| Formula | System | Functional | Result |
|---|---|---|---|
| intermediate of the gas-phase ligand exchange Mo(CH2CHCH2)Cp(CO)2 + AlH(CH3)2 → MoHCp(CO)2 + Al(CH2CHCH2)(CH3)2 | singlet spin state, old bonds retained alongside the new | ωB97X-D3(BJ) | S − S(separated reactants) at 298 K and 1 bar -182.6 J/(mol K); internuclear distance R(Mo–Al) of the additional bond between the two reactant fragments 3.27 angstrom; Mo-Al MBO (additional reactant–reactant bond) 0.17; net Hirshfeld charge on the first reactant moiety 0.15 e |
| product complex of the gas-phase ligand exchange AlHCl2 + AlH3 → AlH2Cl + AlH2Cl | total electron spin 0 | ωB97X-D3(BJ) | S − S(separated reactants) at 298 K and 1 bar -150.8 J/(mol K); additional inter-reactant Al–Al bond distance 2.57 angstrom; MBO of the additional inter-reactant Al–Al bond 0.39; internuclear distance R(Al–H) of the additional bond between the two reactant fragments 1.73 angstrom; Al-H MBO (additional reactant–reactant bond) 0.47; net Hirshfeld charge on the first reactant moiety -0.10 e |
| product complex for the gas-phase ligand-exchange reaction InHF<sub>2</sub> + BH<sub>3</sub> → InH<sub>2</sub>F + BH<sub>2</sub>F | total electron spin 0 | ωB97X-D3(BJ) | S − S(separated reactants) at 298 K and 1 bar -155.3 J/(mol K); internuclear distance R(F–B) of the additional bond between the two reactant fragments 1.51 angstrom; F-B MBO (additional reactant–reactant bond) 0.69; net Hirshfeld charge on the first reactant moiety 0.19 e |